Calculated properties

PBEsol ΔSCF on HSE06 geometries predicts that an O atom (bonded to 2 Si at 1.60 to 1.61 Å with an angle of 164°; 3.5 Å from the defect's centre; 0.6 Å into the amorphous Si4O5N2 from the interface) at a Si dangling bond (backed by three Si, a model of the Pb1 centre) with added SH (charge 0; 0.4 Å into the Si from the interface) in a stack of Si4O5N2 on Si(001) (remark: atoms' shifts narrowly missed their lab check; one small model of the interface) has an O 1s core-level shift with respect to the mean binding energy in the interior of a-Si₄O₅N₂ without the defect of -0.55 eV, an initial-state contribution to the O 1s core-level shift relative to the mean line position inside defect-free amorphous Si₄O₅N₂ of 0.01 eV and a final-state term in ΔEB(O 1s), taking the interior mean of the defect-free amorphous Si₄O₅N₂ as zero of -0.56 eV.

HSE06 on r²SCAN geometries predicts that a Ga atom (bonded to 4 O; 3.70 Å from the defect) at an O vacancy holding two H (charge 0; as two H on metals; the missing O was bonded to 2 In and 2 Zn; nearest metals Zn at 1.8 Å, In at 2.2 Å, In at 2.4 Å, Zn at 2.6 Å and Ga at 3.3 Å) in a-InGaZnO (In:Ga:Zn = 1:1:2) (remark: such values missed their lab check; a learned potential made the glass) has a ⁷¹Ga quadrupolar coupling constant C_Q of -23.6 MHz.

r²SCAN molecular dynamics gives one impact of a neutral 15 eV Ar atom on Mo(110)(2×1)-O at half-monolayer coverage, threefold-hollow sites (impact along the surface normal, aimed at 0.1 Å from the centre of the broadest gap between the top-lying atoms, b = 1.57 Å relative to Mo 0.1 Å below the top and b = 1.60 Å relative to Mo 0.1 Å below the top, slab at 0 K, depths from the host's highest atom, sign negative above it) (remark: one trajectory, not a mean) a PE gain (t = 1.3 fs) of -0.04 eV, a PE gain (t = 8.9 fs) of 0.00 eV, a PE gain (t = 16.6 fs) of 0.38 eV, a PE gain (t = 24.5 fs) of 1.82 eV, a PE gain (t = 33.1 fs) of 6.11 eV and a PE gain (t = 40 fs) of 10.42 eV.

HSE06 predicts that interstitial O near the a-Al₂O₃/a-InGa₃Zn₂O₈ interface (4.4 Å past interface 1 into the amorphous InGa₃Zn₂O₈, for q = +2 bound to 1 In + 2 O, for q = -2 bound to 1 Ga + 1 In + 1 Zn) (remark: one site in one model; its depth differs with its charge; this method missed its lab check) has a thermodynamic charge-state transition energy (+2/+1) measured from the valence band top of amorphous InGa₃Zn₂O₈ of 1.10 eV, an E_CBM(a-InGa₃Zn₂O₈) − ε(+2/+1) of 1.77 eV, a thermodynamic charge-state transition energy (+2/+1) measured from the valence band top of amorphous Al₂O₃ of 0.86 eV, an E_CBM(a-Al₂O₃) − ε(+2/+1) of 4.58 eV, a thermodynamic charge-state transition energy (+1/0) measured from the valence band top of amorphous InGa₃Zn₂O₈ of 1.22 eV and an E_CBM(a-InGa₃Zn₂O₈) − ε(+1/0) of 1.64 eV.

r²SCAN ΔSCF on r²SCAN+rVV10 geometries predicts that a C atom (bonded to 3 H and C; one of 3 alike) of intact adsorbed tBuCOOH on hydroxylated monoclinic ZrO₂ (1̄11) facet with 4.5 μ-OH groups per nm² (coverage = 0.75/nm2) (remark: its lab check passed, but had no case like this; at best metastable, as a reacted form is lower) has a binding energy Eb of the carbon 1s level with respect to the vacuum level of the surface without adsorbates (calibrated to one measured line) of 290.16 eV.

PBEsol on r²SCAN+rVV10 geometries gives a free-standing (010) film of 6 cation layers cut from polar orthorhombic (Pca21) ZrO2 (polar axis c, 2×1 cell, bare, doped with 1 Ge for Zr per 54 Å² cell, dopants in the second cation layer) (remark: not checked against measurements) a Ge dissolution energy from rutile-phase GeO₂, with monoclinic ZrO₂ as by-product of -0.077 eV per Ge and a ΔE_vac(doped) − ΔE_vac(undoped) with ΔE_vac taken as dopant-side face minus far face of -0.26 eV.

binary-encounter-Bethe (BEB) theory on G0W0 levels//ωB97X-D3(BJ) gives gaseous WOF4(OMe2) (name: (dimethyl ether)tetrafluorooxotungsten) (remark: not checked against measurements) a total electron impact ionisation cross-section at 100 eV of 17.4 Å², a total electron impact ionisation cross-section at 200 eV of 15.4 Å², a total electron impact ionisation cross-section at 500 eV of 9.83 Å² and a total electron impact ionisation cross-section at 1000 eV of 6.18 Å².

HSE06 ΔSCF on r²SCAN geometries gives an In atom (neighbours O at 2.04, 2.07, 2.11 and 2.21 Å; H at 1.85 Å; nearest metal Ga at 3.16 Å; 1.85 Å from the defect) at an O vacancy holding two H (charge 0; as two H on metals; the missing O was bonded to 1 In and 2 Ga; nearest metals Ga at 2.0 Å, In at 2.1 Å, Ga at 2.5 Å, In at 3.0 Å and Ga at 3.4 Å) in a-InGaZnO (In:Ga:Zn = 2:3:1) (remark: not checked against measurements; a learned potential made the glass) an In 3d binding energy relative to the average for indium in the defect-free film of -0.15 eV.

transition-state theory on r²SCAN+rVV10 gives the reaction N-H* + N-Ga(NH2)2* → (N)2Ga(NH2)* + NH3 (condensation; following N-H* + GaMe3 → N-GaMe2* + CH4 and then N-GaMe2* + NH3 → N-GaMe(NH2)* + CH4 and then N-GaMe(NH2)* + NH3 → N-Ga(NH2)2* + CH4; the grafted Ga is bonded to one N and one NH2 of the surface) on AlN(101̄0) fully covered by NH₂ on the top Al sites and H on the top N sites, one per site (0.93 nm² surface cell) (remark: not checked against measurements; the products lie above the transition state) a log10 of the rate coefficient for crossing the barrier, in s⁻¹, at 100 °C of 2.6, a log10 of the rate coefficient for crossing the barrier, in s⁻¹, at 200 °C of 4.7, a log10 of the rate coefficient for crossing the barrier, in s⁻¹, at 300 °C of 6.1 and a log10 of the rate coefficient for crossing the barrier, in s⁻¹, at 400 °C of 7.0.

HSE06 ΔSCF on r²SCAN+rVV10 geometries gives a surface Hf atom (bonded to 4 O and 2 F, and to O of the adsorbate; 1.1 Å below the adsorbate-free surface's top heavy atom) beside intact adsorbed N2O on fluorinated m-HfO₂(001) with 7.6 bridging F/nm² (coverage = 0.95/nm2) (remark: its lab check passed, but had no case like this; one of several forms of this termination; the surface is metastable, as it has a lower form; less sure for a transition metal in a compound) a Hf 4f7/2 binding energy shift relative to the substrate peak of 0.20 eV.

DD-r²SCAN gives a substitutional sulfur impurity at the oxygen site complexed with fluorine at an interstitial site in α-quartz silicon(IV) oxide (space group P3₂21) (ground-state structure at each charge state q) (remark: not checked against measurements) a trap level Et − Ev (0/1-) of 5.53 eV, a pressure dependence of the (0/-1) level above EV, d(ET − EV)/dP of -1 meV/GPa and a d[EC − ε(0/-1)]/dP of 130 meV/GPa.

r²SCAN gives C substituting for Si at the metastable form of the coincidence interface of Si-terminated NiSi2(111) with N-terminated TiN(111) (solute at an Si site, 0.6 Å from the interface plane, 0.88 nm² of interface per solute atom, matching 7:12 surface unit cells, rotated 10.9°, TiN at -2.8% and -2.8% strain) (remark: not checked against measurements; an idealized interface, with no sites tried inside the TiN; the clean interface may be only metastable; the solute relaxes over 1 Å off that site) a segregation energy from its most stable form, off the lattice sites beside an empty Si site, in bulk NiSi2 (negative if bound) of -1.07 eV.

RPBE ΔSCF on r²SCAN+rVV10 geometries predicts that a surface N atom (bonded to 5 Ti, and to Co of the adsorbate; 0.1 Å below the adsorbate-free surface's top heavy atom) beside intact adsorbed CoCp(CO)2 on clean TiN(100) (coverage = 0.86/nm2) (remark: its lab check passed, but had no case like this; partly dissociated, with a bond stretched by over 18%) has a N 1s binding energy shift relative to the substrate peak of 0.08 eV.

HSE06 predicts that an As-vacancy defect close to the HfO₂-on-GaAs(001) interface (GaAs termination: Ga) (distance into GaAs from interface 1 of 7.6 Å, interface 1 being the upper (001) face of GaAs with cation termination, against HfO₂, neighbours 4 Ga) (remark: one site in one model; one charge is only metastable; this method missed its lab check; includes rebonding) has a vertical charge transition level above the GaAs VBM (charge +2 → +1) of 0.39 eV, a reorganization energy in the final charge state, q = +2 → +1 of 0.84 eV and a ΔQ (+2/+1) of 11.1 amu^½ Å.

ωB97X-D3(BJ) gives the transition state of the gas-phase reaction Ru(C2H5)Cp(CO)2 + Si(OH)(OSiH3)3 → Ru(C2H5)(OH)(CO)2 + Si(OSiH3)3(cyclo[CHCHCHCHCH]) (singlet path, step 2 of 2; second reactant: a molecular model of a lone silanol; surface modeled: silica) (remark: another of the model's groups binds in the highest saddle, which may lie too low) a Si–C separation for the bond created by the reaction of 1.88 Å and a MBO of the Si–C bond that forms in the reaction of 1.00.

rev-vdW-DF2 predicts that the reaction SiH2Cl2* → SiH2Cl* + Cl* on Si-terminated TaSi2(10-12) precovered with 9.2 Cl per nm² (1.53 nm² cell) (remark: this method missed its lab check on clean surfaces' barriers; the surface itself rearranges; the layer rearranges into a lower form than its reference; it may split as it lands; the layer has a lower arrangement that the search missed; counts from the reactant's rearranged layer; the top may be too high, as its layer is in a higher form than the reactant's; may include a further rebuilding of the surface; the layer is metastable; only an estimate, as no saddle converged) has an ETS − EIS, with the adsorbed reactant as initial state of 2.75 eV.

HSE06 predicts that a Ga atom (bonded to 5 O at 1.90 to 2.04 Å; 2.2 Å from the defect's centre; 2.3 Å into the β-Ga2O3 from the interface) at an O vacancy (charge +2; 0.8 Å into the β-Ga2O3 from the interface) in a stack of amorphous Al₂O₃ layer on beta-Ga₂O₃(2̄01) (remark: one small model of the interface; the glass has partly ordered; includes a wider rearrangement of the stack) has a q_IAO(Ga) in the ground state of 1.14 e.

r²SCAN+rVV10 predicts that a shorted capacitor of wurtzite AlN (0001) between WSi2(110) electrodes (8 cation planes thick, tetragonal WSi2 strained to fit the film, abrupt single-domain model, polarized from bottom to top, with one N vacancy in the outermost layer at the top interface, one per 75 Å², neutral cell) (remark: not checked against measurements; an electrode reconstructed) has a vacancy creation energy referred to N₂ at 0 K, with no correction of 3.66 eV, a ΔNe (Bader, defect to bottom electrode's own atoms) of 0.02 and a number of electrons donated by the defect to the top electrode's own atoms (Bader analysis) of 0.27.

r²SCAN gives 2 H added to a regular As-As bond near the interface of Al₂O₃ on the As-terminated (001) face of GaAs (in the GaAs, 1.0 Å away from interface 1 with Al₂O₃, top (001) face, arsenic termination) (remark: one site in one model; one charge is only metastable; the same calculation in HSE06 missed its lab check) a trap energy ET − EV for the +1/0 transition, with respect to the GaAs valence band of -0.59 eV.

B3LYP-D4/C-PCM gives the second intermediate in the aqueous cleavage of the B-O bond of B(OH)2-OSi(OH)3 (a cluster model of borosilicate glass) by acid hydrolysis with H3O⁺ (2 further explicit waters, etchant at 1 mol/L, associative path; at this point: adduct) a B-O bond distance (bond to the leaving group) of 1.573 Å.

r²SCAN gives an In atom (bonded to 6 O at 2.11 to 2.37 Å) in amorphous In-Ga mixed oxide with a molar In-to-Ga ratio of 1:2 (quenched sample no. 7, free of defects) (remark: such values missed their lab check, which had only other elements; a learned potential made the glass) a ¹¹⁵In NQCC (C_Q) of 252 MHz and a η (EFG) of 0.33.

PBEsol ΔSCF on r²SCAN+rVV10 geometries gives a surface Al atom (bonded to 4 O, and to Cl of the adsorbate; 1.0 Å below the adsorbate-free surface's top heavy atom) beside intact adsorbed BCl3 on clean a-Al₂O₃ slab (coverage = 0.90/nm2) (remark: its lab check passed, but had no case like this; one small patch, and a learned potential made the glass; at best metastable, as a reacted form is lower; a bond of the surface opens) an Al 2p3/2 binding energy shift relative to the substrate peak of 0.87 eV.

r²SCAN predicts that Nb_Ag at the (111) intrinsic stacking fault in cubic Ag (metallic silver) (space group Fm3̄m) (remark: this method missed its lab check) has a change in fault energy per 1% of sites, estimated for a dilute random solid solution of 2.9 mJ/m².

G0W0@ωB97X-D3(BJ)//ωB97X-D3(BJ) gives gaseous Te(CF3) (name: (trifluoromethyl)tellurium) (remark: not checked against measurements) an EB of occupied level 1 (numbered from the HOMO, degenerate levels grouped) of 9.0 eV, an EB of occupied level 2 (numbered from the HOMO, degenerate levels grouped) of 9.4 eV, an EB of occupied level 3 (numbered from the HOMO, degenerate levels grouped) of 10.5 eV, an EB of occupied level 4 (numbered from the HOMO, degenerate levels grouped) of 12.2 eV, an EB of occupied level 5 (numbered from the HOMO, degenerate levels grouped) of 15.4 eV and an EB of occupied level 6 (numbered from the HOMO, degenerate levels grouped) of 16.0 eV.

r²SCAN predicts that a substitutional oxygen impurity at the selenium site complexed with a substitutional oxygen impurity at the selenium site in 2H-tungsten(IV) selenide (space group P6₃/mmc) (2H polytype, at the measured lattice, charge 0, D3h symmetry, local vibrational mode: the 2nd highest of 4, shared by the defect's O and O) has a harmonic vibrational frequency of 500 cm-1 and a harmonic frequency with ¹⁸O replacing ¹⁶O at both O sites of the defect of 474 cm-1.

r²SCAN predicts that Rh_Pt at the (111) intrinsic stacking fault in cubic Pt (platinum) (space group Fm3̄m) (remark: this method missed its lab check; this method probably overstates the magnetism) has a change in fault energy per 1% of sites, estimated for a dilute random solid solution of -1.6 mJ/m².

rev-vdW-DF2 gives O_ad on NiSi(010) (mixed Ni/Si termination) (lattice setting b < a < c, 1.7 × 10¹⁴ O atoms/cm², preferred site) a largest atomic displacement in the host lattice of 0.34 Å and a host-lattice strain energy of 0.27 eV.

rev-vdW-DF2//r²SCAN+rVV10 gives the etch reaction SnF4(s) + Hdmae(g) → SnF3(dmae)(g) + HF(g) (dmae = 2-dimethylaminoethoxide) of SnF₄ bulk (space group I4/mmm) (remark: only r2SCAN+rVV10 has a lab check's verdict) a total reaction energy per atom removed of 0.69 eV.

r²SCAN+rVV10 gives the reaction O(surface) + 2 HCl(g) → 2 Cl(surface) + H2O(g) on clean rutile GeO₂(110) surface after O → 2 Cl exchange at 1.9 O sites per nm² (1.07 nm² surface cell) (remark: not checked against measurements; sensitive to the slab's thickness) an average reaction energy from zero to this coverage of -1.25 eV and a mean ΔE_rxn from 0.9 nm⁻² up to this coverage of -1.24 eV.

binary-encounter-Bethe (BEB) theory on Hartree-Fock orbitals with an ωB97M-V threshold predicts that gaseous RhOCl (name: chlorooxorhodium) (remark: not checked against measurements; its ionization threshold is unsure) has a k_ion (Maxwellian electrons, kBT = 2 eV) of 1.6e-16 m³/s and a k_ion (Maxwellian electrons, kBT = 3 eV) of 1.5e-15 m³/s.

r²SCAN predicts that an extra Ar atom in amorphous Ti37Al27C36 (mean over cells, at the most stable site) (remark: a most stable site has a host atom moved to another place, and a lower one may have been missed; a learned potential made the glass) has an argon–host closest-approach distance of 2.67 Å and a coordination of Ar of 7.

LDA predicts that monolayer ZrSSe on monolayer PtSe₂, Se-Zr-S from the bottom, in AbC CbA stacking (stacking listed bottom to top, anions in uppercase, layers strained to a common in-plane lattice constant) (remark: not checked against measurements; rough, as the gap is nearly or fully closed) has a stacking energy ΔE_stack relative to the AbC AcB registry of 71.75 meV per unit cell, a van der Waals gap (distance between facing atomic planes) of 3.546 Å and a ΔV (top vacuum − bottom vacuum) of -184.6 mV.